[r2SCAN] CaMgCu (P4/nmm): density of states within about 0.2 eV of the Fermi energy = 0.567 states/eV per atom
[MGGAC] PrCd2, (10-10) surface slab, thickness ≈ 9 Å, In substituted for the outermost Cd: density of states within about 0.2 eV of the Fermi energy = 1.020 states/eV per atom, spin polarisation near the Fermi level = 5.67 %, max. atomic spin moment m_s = 2.281 μ_B